First-principles data

hydroxylated wurtzite ZnO(0001), with 5.6 bridging OH per nm², O atom (in C2H7OSn; bonded to H and Sn, and to Zn of the surface; donating an H bond to O) of the adsorbed product of the step O-SnMe3* + H2O → O-SnMe2(OH)* + CH4 (earlier: SnMe4 binds at O-H and loses Me as CH4), coverage 0.92 per nm²; r2SCAN on r2SCAN+rVV10 geometries (remark: the slab has an unscreened polarization field; the product may have lower forms); Bader effective charge of oxygen in the ground state: -1.32 e; final-state partial charge on O from Bader analysis, including the charge of the core hole: -0.82 e; core-hole-induced increase in the adsorbate's Bader electron count (overestimates CT): 0.27